{"compound": "Mo(110), with half a layer of O in threefold hollows (2×1)", "system": "surface Mo atom (bonded to O and 10 Mo, and to F of the adsorbate; 1.1 Å below the adsorbate-free surface's top heavy atom) beside intact adsorbed BF3, coverage 0.89 per nm²", "method": "r2SCAN+rVV10", "molybdenum–oxygen bond length [Å]": 2.21, "min. Mo-Mo bond distance [Å]": 2.55, "longest Mo-Mo bond distance [Å]": 3.25, "length of the Mo-F bond to the adsorbed species [Å]": 2.22}